We ran r2SCAN+rVV10 on ordered Ge0.5Sn0.5Te0.25S0.25Se0.5 [Cm] and found that its minimum distance from Sn to its nearest neighbors is 2.633 Å and its largest Sn–ligand distance in the first coordination shell is 3.276 Å.

When Mn12Si5 [R32] is calculated with PET-OMat-S (machine-learned potential), the G_Hill is 70.66 GPa, the VRH-averaged elastic modulus E is 184.9 GPa, the stiffness matrix element C11 is 291.2 GPa, the stiffness matrix element C12 is 133.9 GPa, the stiffness matrix element C13 is 115.1 GPa and the stiffness matrix element C33 is 185.8 GPa.

We ran HSE on In2Pd [Fm-3m] and found that its lowest q = 0 optical phonon frequency ν_opt (minus sign if imaginary) is 127.0 cm⁻¹.

When Ag3Au3In2 [C2] (ε_biax = +3% in the (001) plane, all other strains zero) is calculated with r²SCAN (remark: doubtful), the near-Fermi-level density of states (DOS, window half-width ≈ 0.4 eV) is 0.327 states/eV per atom and the strain-induced change in total energy is 20.45 meV per atom.

When Al2Ga6Hf [P6/mmm] is calculated with SevenNet-0 (machine-learned potential), the stiffness matrix element C11 is 73.94 GPa, the stiffness matrix element C12 is 85.87 GPa, the stiffness matrix element C13 is 58.96 GPa, the stiffness matrix element C33 is 94.09 GPa and the stiffness matrix element C44 is -0.86 GPa.

We ran MS2 on CrH6LiRb2 [P-3m1] and found that its magnetization M is 0.30 μ_B/atom.

When Ta3MoW2C3 [P3m1] is calculated with r²SCAN, the mass per unit volume is 14.68 g/cm³, the mean distance to the closest neighbouring atom is 2.148 Å, the length of lattice vector a is 3.086 Å, the unit-cell edge length c is 14.30 Å and the mean bond length between the Mo site and its 3 nearest neighbours is 2.125 Å.

When Na2SnBr4 [Cmmm] is calculated with SCAN+rVV10, the calculated minimum direct energy gap is 3.086 eV.

We ran SevenNet-0 (machine-learned potential) on ZrCoGe2 [P4/nmm] and found that its V/N is 16.0 Å^3/atom.

We ran GGA-PBEsol on NbPV2 [Cmcm] (biaxially strained by -2% in the (001) plane) and found that its near-Fermi-level density of states (DOS, window half-width ≈ 0.2 eV) is 0.592 states/eV per atom, its strain-induced change in total energy is 13.97 meV per atom and its average of the two in-plane principal stresses (tension taken as positive) is -8.341 GPa.

We ran MACE-MPA-0 (machine-learned potential) on La2O2P2PdZn [P-4m2] and found that its heat of formation is -1.93 eV per atom.

We ran HSE06+D3 on AsClTe [P3m1] (remark: doubtful: two programs disagree under rev-vdW-DF2) and found that its electron effective mass m* is 0.20 m_0.

We ran HSE on Bi2O9Si3 [P63/m] (+2.4% [1-100] uniaxial strain) and found that its calculated bandgap energy is 5.07 eV.

When Al3Co3Ti2 [P4mm] is calculated with LDA (remark: doubtful: it includes the strain energy of another functional's geometry), the heat of formation is -0.45 eV per atom.

When InGa3As2Sb2 [Pmm2] is calculated with N12, the calculated bandgap energy is 0.00 eV.

We ran AM05 on molybdenum(III) sulfide [P21/m] (biaxially strained by +0.75% in the (001) plane) (remark: doubtful: the average over energy may be far from the value at the Fermi level itself, and can even change the other way) and found that its near-Fermi-level density of states (DOS, window half-width ≈ 0.2 eV) is 0.446 states/eV per atom.

We ran PBEsol+U on NBT [R3] and found that its V/N is 11.8 Å^3/atom.

When Li2AgAsI6 [R-3] is calculated with r²SCAN, the calculated minimum direct energy gap is 2.235 eV.

When ordered Hf0.25Ti0.75Si0.5Ge0.5 [Pm] is calculated with r²SCAN, the V/N is 15.9 Å^3/atom.

When C4H9NO2Se [P-1] (uniaxial [010] strain of +1%, laterally clamped) is calculated with LDA, the calculated minimum direct energy gap is 3.862 eV.

When Ga6MnOs6 [Immm] is calculated with r²SCAN, the near-Fermi-level density of states (DOS, window half-width ≈ 0.4 eV) is 0.652 states/eV per atom, the spin polarization near the Fermi level is 13.63 % and the maximum spin magnetic moment on a single atom is 4.307 μ_B.

When AgSr2Tl [P21/m] is calculated with PET-OMat-S (machine-learned potential) (remark: doubtful: it relaxed to a cell whose proportions differ from the given one's by over 8%), the heat of formation is -0.33 eV per atom.

When LiSe [P63/mmc] is calculated with CAM-B3LYP, the calculated minimum direct energy gap is 3.962 eV.

When BPdPt [Cm] is calculated with PET-MAD-S 1.6 (machine-learned potential), the V/N is 13.0 Å^3/atom.